Calculated properties

At the r²SCAN+rVV10 level, a lone Ag adatom at a square-microfaceted A step on Zn(0001) (remark: this method missed its lab check on barriers) shows a terrace hopping barrier, upper terrace of 0.001 eV, a diffusion barrier for hopping along the lower step edge of 0.265 eV, a step-down diffusion barrier via the hopping mechanism, relative to the upper-edge site of 0.036 eV, an E$_{ES}$ (hopping), descent saddle relative to terrace saddle of -0.112 eV, a push-out barrier for step descent, from the upper edge of 0.025 eV and a saddle-point energy for step descent by exchange relative to the terrace-diffusion saddle point of -0.123 eV.
According to LAK on r²SCAN geometries, the F-43m phase of GaP with Be-for-Ga substitution at 6.25% of the Ga positions (doping level 1.5×10²¹ cm⁻³) (periodically repeated neutral dopants, lattice constants fixed at the undoped r2SCAN values, no SOC) (remark: not checked against measurements) has a relative band velocity at E$_F$ (doped/undoped, with the dopant-array band-folding correction) of 0.98, an unfolded spectral weight at the Fermi level of 97 %, a Be character of the band at the Fermi surface of 1.7 % and a site-projected band weight at the Fermi surface (replaced atom, before doping) of 1.7 %.
At the r2SCAN level, a Ga atom (bonded to 4 O; 3.91 Å from the defect) at an O vacancy holding one H (charge +1; as H on metal; the missing O was bonded to 2 Ga and 1 Zn; nearest metals Ga at 1.9 Å, Zn at 2.0 Å, Ga at 2.5 Å, Ga at 2.5 Å and Zn at 3.5 Å) in amorphous oxide of Ga and Zn in the atomic ratio 2:1 (remark: not checked against measurements; a learned potential made the glass; includes a lasting rearrangement of the glass; without the cell's charged background, about 0.2 eV higher per unit of positive charge; with the core hole its sign may differ) shows a Ga 1s binding energy shift in the initial-state approximation, relative to the Ga mean in the pristine film of -0.05 eV and a Ga 1s binding energy shift in the initial-state approximation, relative to the same atom without the defect of 0.11 eV.
According to optB88-vdW//rev-vdW-DF2, HI adsorbed on the mixed aluminum/nickel-terminated (110) face of NiAl already covered with 7.5 iodine atoms per square nanometer (0.94 nm² of surface per periodic cell) (remark: the same calculation in rev-vdW-DF2 missed its lab check on clean surfaces; an adsorbed state may be short-lived; it binds differently on the clean surface) has an E$_{ads}$ − E$_{ads}$(clean surface), positive if weaker of 0.04 eV.